DFT results

Within r²SCANh, Sr8Se5S2 [I4/mmm] is found to have a mass of selenium liberated in step 1 relative to initial sample mass of 34.0 %.